Calculated properties

AgAuCd₂Sb₂(112̄0) surface (space group R3m), 4.7 Å thick film by DFT-PBE → mean distance to the nearest neighbour 2.781 Å, distance between the film's outermost nuclei 3.926 Å, shortest distance between two atoms 2.736 Å
In₂B(001) surface (space group Pnnm), 5.7 Å thick film by DFT-PBE → work function 3.88 eV
ordered In₀.₈Ga₀.₂P (space group Imm2) by DFT-PBEsol (remark: without LO-TO splitting) → top optical phonon 350 cm⁻¹
ordered Sn₀.₂Si₀.₈C (space group P3m1), point defect Ga_{Si} (site 3 of 4), 1 out of 12 by DFT-PBEsol → substitution energy 2.00 eV
ordered WSe₁.₅Te₀.₅ (space group C2/m), 2D sheet, 2 ML by DFT-PBE → hole mass (harmonic mean over directions) 0.424 m_e
SrGaAlTe₄ (space group I222) by DFT-PBE → lattice constant a 6.735 Å, lattice constant b 8.363 Å, lattice constant c 8.408 Å
Te₁₁Se(001) surface (space group C2), 5.9 Å thick film by DFT-PBEsol → ionization potential 5.34 eV
KMgNiO₆I(112̄0) surface (space group P312), 5.2 Å thick film by DFT-PBEsol → ionization potential 5.91 eV
TaWMoSi₆ (space group Cm), neutral point defect W_{Si} (next to 2 Mo, 5 Si and 3 Ta), 27-atom cell, μ_i = μ_i(pure element) by DFT-PBEsol → defect formation energy 3.12 eV
MgZnGe2O6 (space group R3) by DFT-PBEsol → mean electron mass 0.28 electron masses
MoSeTe (space group P3̄m1), 2D sheet, 2 ML by GLLB-SC → theoretical band gap 0.94 eV
CuAu-ordered Ga2SbAs (space group P-4m2) by HSE03 → theoretical band gap 0.23 eV [experimental value: GaAs0.5Sb0.5 (alloy, F-43m): band gap = 0.81 eV]
B11 TiAu, neutral point defect V_{Au}, Au-rich limit, 32-atom supercell by PET-OMAD-S (machine-learned potential) → defect formation energy 1.96 eV
FeNi₄ (space group Immm) by PET-OMat-S (machine-learned potential) → shear modulus (Hill average) 90.44 GPa, Young's modulus (Hill average) 232.6 GPa
HfZrS4 (space group C2/m), sheet, 1 layer by PBE+D3(BJ) → electron affinity 5.27 eV
L12 AlCu3 (space group Pm-3m), (111) surface, 4.3 Å film by DFT-PBE → ionization potential 4.70 eV